{"compound": "electron-impact cracking of NHBr gas to NH⁺ + Br + 2e⁻", "method": "B2GP-PLYP-D3(BJ)//ωB97X-D3(BJ)", "remark": "not checked against measurements; a ground state's spin is unsure", "thermodynamic threshold energy at 0 K [eV]": 15.55}
{"compound": "loss of one H atom from adsorbed CH₃CHCH₂ to the surface, forming CH₃CHCH* and H*, on Si-terminated TiSi₂ (C54) (111)", "method": "rev-vdW-DF2", "C–H distance in the transition state, breaking bond [Å]": 1.67, "ν‡ (magnitude of the imaginary frequency, fixed slab) [1/cm]": 920, "q_ads(TS), net Bader charge [e]": -1.41, "E_ZPE(TS) − E_ZPE(IS) [eV]": -0.16}
{"compound": "monoclinic HfO₂", "space_group": "P2₁/c", "system": "(Oᵢ + Oᵢ) complex, charge +2", "method": "DFT-r2SCAN", "remark": "such values missed their lab check", "O 1s binding energy shift relative to defect-free bulk in the initial-state approximation (single atom 0.4 Å from the defect centre) [eV]": 3.62, "oxygen 1s initial-state core-level shift (CLS) in binding energy with respect to the pristine crystal, for the one atom with the lower value among 2 inequivalent types 1.9 Å from the center of the defect [eV]": 2.43, "initial-state O 1s core-level binding energy shift relative to the pristine crystal for an atom 1.9 Å from the defect center (higher value of 2 inequivalent site types at that distance) [eV]": 5.90, "O 1s binding energy shift relative to defect-free bulk in the initial-state approximation (single atom 2.6 Å from the defect centre) [eV]": 0.41, "O 1s binding energy shift relative to defect-free bulk in the initial-state approximation (single atom 2.7 Å from the defect centre) [eV]": 3.75, "initial-state chemical shift of the oxygen 1s binding energy, referenced to the perfect host, for the atom with the 3rd highest value among 3 distinct kinds located 2.9 Å from the centre of the defect [eV]": 0.45}
{"compound": "a-InGaZnO₄ (cooling rate 270 K/ps)", "system": "O atom (bonded to 3 In and 1 Zn; 3.13 Å from the defect) at an O vacancy (charge 0; the missing O was bonded to 2 In and 1 Ga; nearest metals Ga at 1.1 Å, In at 2.0 Å, In at 3.0 Å, Zn at 3.2 Å and In at 3.6 Å)", "method": "LAK on r2SCAN geometries", "remark": "such values missed their lab check; a learned potential made the glass; includes a lasting rearrangement of the glass", "¹⁷O quadrupole coupling C_Q (eQV_zz/h) [MHz]": -2.66}
{"compound": "isolated system of one neutral strontium atom and one neutral mercury atom", "system": "lowest electronic state found, relative to the separate atoms", "method": "scalar-relativistic CCSD(T)", "remark": "not checked against measurements", "interaction energy ΔE_int at 2.8 Å [eV]": 0.718, "interaction energy ΔE_int at 3 Å [eV]": 0.357, "interaction energy ΔE_int at 3.25 Å [eV]": 0.125, "interaction energy ΔE_int at 3.5 Å [eV]": 0.020}
{"compound": "the reaction CH3OH* → CH3O* + H* on Mo(110) precovered with 10.7 F per nm²", "system": "1.12 nm² cell", "method": "optB88-vdW//rev-vdW-DF2", "remark": "the same calculation in rev-vdW-DF2 missed its lab check on clean surfaces' barriers; the layer has a lower arrangement that the search missed; the barrier may be too high, as the path starts above the reactants' lowest state; counts from the reactant's rearranged layer; the top may be too high, as its layer is in a higher form than the reactant's; any barrier to entering the layer is left out", "ETS − E(gas-phase reactant) [eV]": -0.28}
{"compound": "amorphous In-Ga-Zn oxide (In:Ga:Zn = 1:1:4)", "system": "O atom (bonded to 2 Ga and 1 Zn at 1.86 to 1.89 Å), defect-free, quenched sample 3", "method": "DFT-r2SCAN", "remark": "such values missed their lab check; a learned potential made the glass", "¹⁷O quadrupole coupling C_Q (eQV_zz/h) [MHz]": 5.49, "η (EFG)": 0.18}
{"compound": "HfO₂ (polar orthorhombic, No. 29) doped with In and Nb on 3.12% and 3.12% of the cation sites respectively", "system": "stress-free, one quasi-random Hf30InNbO64 cell, uniform polarization reversal with the polar and spacer layers swapping roles", "method": "DFT (LDA)", "remark": "the same calculation in r2SCAN+rVV10 missed its lab check; real films switch at far lower fields", "intrinsic coercive field from the maximum slope of the switching path, forward [MV/cm]": 20.0, "intrinsic Ec from the steepest slope of the path (backward) [MV/cm]": 20.1}